Calculated properties

formula, case, method, remark, defect transition level (0/-1) above E_V of Si0.75Ge0.25 [eV]
SiO2 on fully strained Si0.75Ge0.25(001) (a_∥ = a_Si), "Si dangling bond (backed by two Si and one Ge, a model of the Pb1 centre) with B in place of the Si near the interface, 1.0 Å deep in Si0.75Ge0.25, measured from interface 1", TASK, one site in one model; the same calculation in HSE06 missed its lab check, 0.78